crystal & case & method & remark & result \\
\hline
OH-terminated amorphous HfO$_{2}$ (6.7 OH nm⁻²) & inhibitor layer of diethyl disulfide (bound by Et2S2 → Et2S2*), cell footprint 1.19 nm² & rev-vdW-DF2//r²SCAN+rVV10 & r2SCAN+rVV10 missed its lab check on layers' densities and losses; one more molecule would fit; one patch of a glass that a learned potential made; this layer may not form & maximum coverage before sites run out or added molecules gain over 0.5 eV less than the first 0.8 molecules per nm² \\
bare Cu(111) & inhibitor layer of butyltrihydroxysilane (bound by Si(nBu)(OH)3 → SiC4H11O3* + ½ H2), 1.48 nm² cell & r²SCAN+rVV10 & this method missed its lab check on layers' densities and losses & maximum coverage before sites run out or added molecules gain over 0.5 eV less than the first 5.4 molecules per nm² \\
bare TiN(100) & inhibitor layer of imidazole (bound by imidazole → C3H3N2* + ½ H2), 1.78 nm² cell & r²SCAN+rVV10 & this method missed its lab check on layers' densities and losses & maximum coverage before sites run out or added molecules gain over 0.6 eV less than the first 3.9 molecules per nm² \\
pristine W(110) & inhibitor layer of aniline (bound by aniline → C6H6N* + ½ H2), cell footprint 1.48 nm² & RPBE//r²SCAN+rVV10 & r2SCAN+rVV10 missed its lab check on layers' densities and losses; the full layer's count is a toss-up & maximum coverage before sites run out or added molecules gain over 2.0 eV less than the first 2.7 molecules per nm² \\
methylated a-SiO$_{2}$ slab modeling SiOCH, bearing 2.8 Si-CH$_{3}$ groups and 1.4 OH groups per nm² & inhibitor layer of aniline (bound by aniline → C6H6N* + H*, opening a bond of the surface), cell footprint 1.45 nm² & rev-vdW-DF2//r²SCAN+rVV10 & r2SCAN+rVV10 missed its lab check on layers' densities and losses; one patch of a glass that a learned potential made; sensitive to the site; the slab may have a lower form; this layer may not form & maximum coverage before sites run out or added molecules gain over 0.8 eV less than the first 4.1 molecules per nm² \\
pristine Mo(110) & inhibitor layer of 1-hexyne (bound by BuCCH → C6H9* + ½ H2), cell footprint 1.54 nm² & rev-vdW-DF2//r²SCAN+rVV10 & r2SCAN+rVV10 missed its lab check on layers' densities and losses & maximum coverage before sites run out or added molecules gain over 2.0 eV less than the first 5.9 molecules per nm² \\
bare Ru(0001) & inhibitor layer of hexafluoroacetylacetone (enol) (bound by Hhfac → C5HO2F6* + ½ H2), 1.57 nm² cell & rev-vdW-DF2//r²SCAN+rVV10 & r2SCAN+rVV10 missed its lab check on layers' densities and losses & maximum coverage before sites run out or added molecules gain over 2.0 eV less than the first 2.5 molecules per nm² \\
OH-terminated amorphous Al$_{2}$O$_{3}$ (7.2 OH nm⁻²) & inhibitor layer of acetic acid (bound by AcOH + OH* → C2H3O2* + H2O), cell footprint 1.11 nm² & r²SCAN+rVV10 & this method missed its lab check on layers' densities and losses; one patch of a glass that a learned potential made; the full layer is unfavourable at 200 °C and 100 Pa; the slab has a lower form & maximum coverage before sites run out or added molecules gain over 1.1 eV less than the first 5.4 molecules per nm² \\